| Formula | Space group | Functional | Remark | Result |
|---|---|---|---|---|
| monoclinic Ti3VMo2Ru2N4 | C2, #5 | DFT-PBEsol | doubtful: it relaxed to a cell whose proportions differ from the given one's by over 8% | formation energy -0.78 eV/atom |
| tetragonal Mn-Ni-Cu compound MnNiCu2 | I4/mmm, #139 | HISS | - | mean atomic volume 12.9 Å3/atom |